Simulation summary

Task: estimate the DFT-r2SCAN result for Li2Ca2P6O18·8H2O in P-1, no. 2.
Answer: mean atomic volume 10 Å³ per atom

Q: What does DFT-r2SCAN give for Sr4N2BrCl in P2/m, no. 10?
A: The mean atomic volume is 24 Å³ per atom.

Task: estimate the r2SCAN+rVV10 result for Ba3MnPaS6 in R-3c, no. 167.
Answer: mean atomic volume 26 Å³ per atom

Q: What does r2SCAN+rVV10 give for TbInSnCl6 in P312?
A: The mean atomic volume is 32 Å³ per atom.

Q: What does DFT-r2SCAN give for NbPt6In in P4/mmm, no. 123?
A: The mean atomic volume is 16 Å³ per atom.

Q: What does DFT-r2SCAN give for Sr3AcRhO6 in R-3c?
A: The mean atomic volume is 15 Å³ per atom.

Task: estimate the DFT-r2SCAN result for Ca3AgZn8 in R3m.
Answer: mean atomic volume 18 Å³ per atom

Task: estimate the r2SCAN+U result for NaLiNpO4 in Imma.
Answer: mean atomic volume 13 Å³ per atom

Task: estimate the r2SCAN+U result for CsMn(CO3)2 in P-1, no. 2.
Answer: mean atomic volume 14 Å³ per atom

Task: estimate the DFT-r2SCAN result for Zr3Ir5 in Cmmm, no. 65.
Answer: mean atomic volume 17 Å³ per atom

Task: estimate the DFT-r2SCAN result for TiAu3Zn2 in P4/mmm.
Answer: mean atomic volume 16 Å³ per atom

Task: estimate the DFT-r2SCAN result for ZrCoIrSn in F-43m.
Answer: mean atomic volume 17 Å³ per atom

Q: What does DFT-r2SCAN give for Hf4ZnIn2 in Cmmm?
A: The mean atomic volume is 22 Å³ per atom.

Q: What does DFT-r2SCAN give for Y4RuBi in C2/c, no. 15?
A: The mean atomic volume is 29 Å³ per atom.

Task: estimate the r2SCAN+rVV10 result for K5H3Cl2 in C2/m.
Answer: mean atomic volume 26 Å³ per atom

Task: estimate the r2SCAN+U result for TlGdCu2F8 in I422, no. 97.
Answer: mean atomic volume 15 Å³ per atom

Q: What does r2SCAN+U give for NbVO4 in P21/c, no. 14?
A: The mean atomic volume is 11 Å³ per atom.

Task: estimate the DFT-r2SCAN result for Ca3LaAg2 in Pmc21, no. 26.
Answer: mean atomic volume 31 Å³ per atom

Task: estimate the r2SCAN+rVV10 result for C32H28Co3N6O10 in P-1, no. 2.
Answer: mean atomic volume 10 Å³ per atom

Task: estimate the DFT-r2SCAN result for Ti10Sn6B in P-31m.
Answer: mean atomic volume 18 Å³ per atom

Task: estimate the DFT-r2SCAN result for RaSc2(SeO3)4 in P-1, no. 2.
Answer: mean atomic volume 16 Å³ per atom

Task: estimate the DFT-r2SCAN result for Sc8Se in P-62m, no. 189.
Answer: mean atomic volume 23 Å³ per atom

Q: What does DFT-r2SCAN give for TiWMoMn in F-43m?
A: The mean atomic volume is 15 Å³ per atom.

Q: What does DFT-r2SCAN give for MgAg3Zn4 in Immm, no. 71?
A: The mean atomic volume is 16 Å³ per atom.